Formula; Symmetry; Method; Remark; Result
Al2 Fe1 Rh4 Sc1; P4/mmm, #123; r²SCAN + spin-orbit coupling; -; "magnetic anisotropy constant -0.014 MJ/m³; magnetic anisotropy energy -0.0099 meV per magnetic atom"
Ag1 In5 Sn1; C2/c, #15; DFT (r2SCAN); -; energy above hull 84 meV/atom
GaN/In0.125Al0.6875Ga0.1875N heterojunction (substrate: ZnO(10−10)); -; HSE06 + spin-orbit coupling; this method failed a lab check: barrier for holes; hole barrier from the first layer into the second 0.348 eV
LaCe2O4I; P4/mmm; hybrid DFT (HSE06); -; theoretical least direct gap 1.90 eV
As1 Ba8 Pd2; P-1, #2; r²SCAN+rVV10; -; "field gradient Vzz (As) -0.39 ×10²¹ V/m²; field gradient's asymmetry (As) 0.98; quadrupole coupling size (As) 2.91 MHz; highest NQR line (As) 1.67 MHz"
Ta2Co2AlSb; I-42d; HSE06 + spin-orbit coupling; -; undoped Seebeck coefficient with scattering by density of states (600 K) 26 μV/K
Fe5 Sb2; Ibam, #72; r²SCAN + spin-orbit coupling; -; "orbital moments (spins along c, Sb) 0.007 μB; orbital moments (spins along a, Sb) 0.008 μB"
Ca4 N1 Si1; Cmcm, #63; r²SCAN+rVV10; -; energy of formation -0.7 eV/atom